Simulation summary

| compound | space group | case | functional | workfunction [eV] |
|---|---|---|---|---|
| PtMg2Ba(010) surface | Cmcm, orthorhombic | top layer Ba, then 2 Mg | r²SCAN | 2.09 |
| Ti2Sc2SbAs(101) surface | I4mm, tetragonal | top layer Sc, then As | r²SCAN | 2.97 |